Calculated properties

Calculations on orthorhombic VMn2B4 [Immm] with r2SCAN meta-GGA yield an electronic density of states at the Fermi level N(EF) of 0.25 per eV per atom.
Calculations on tetragonal Mo4Ir5Zn [P4/mmm] with r2SCAN meta-GGA yield an electronic density of states at the Fermi level N(EF) of 0.47 per eV per atom.
Calculations on orthorhombic ZrAu3 [Pmmn] with r2SCAN meta-GGA yield an electronic density of states at the Fermi level N(EF) of 0.49 per eV per atom.
Calculations on hexagonal Zr3Mn2In3 [P-62m] with r2SCAN meta-GGA yield an electronic density of states at the Fermi level N(EF) of 0.46 per eV per atom.
Calculations on Fe5Co3 [I4/mmm] with r2SCAN meta-GGA yield an electronic density of states at the Fermi level N(EF) of 0.23 per eV per atom.
Calculations on tetragonal CoRh5Ir2 [I4/mmm] with r2SCAN meta-GGA yield an electronic density of states at the Fermi level N(EF) of 1.01 per eV per atom.
Calculations on tetragonal Zr2MoPt [P4/mmm] with r2SCAN meta-GGA yield an electronic density of states at the Fermi level N(EF) of 0.63 per eV per atom.
With r2SCAN meta-GGA, we obtain for monoclinic Hf2Pd3Au4 [C2/m] an electronic density of states at the Fermi level N(EF) of 0.29 per eV per atom.
With r2SCAN meta-GGA, we obtain for La6Ag5Zn [Immm] an electronic density of states at the Fermi level N(EF) of 0.81 per eV per atom.
With r2SCAN meta-GGA, we obtain for monoclinic Sr2In5Sn4 [C2/m] an electronic density of states at the Fermi level N(EF) of 0.37 per eV per atom.
Calculations on orthorhombic Sr3Ag4Ge4 [Immm] with r2SCAN meta-GGA yield an electronic density of states at the Fermi level N(EF) of 0.39 per eV per atom.
Calculations on orthorhombic La2GeSi [Amm2] with r2SCAN meta-GGA yield an electronic density of states at the Fermi level N(EF) of 0.67 per eV per atom.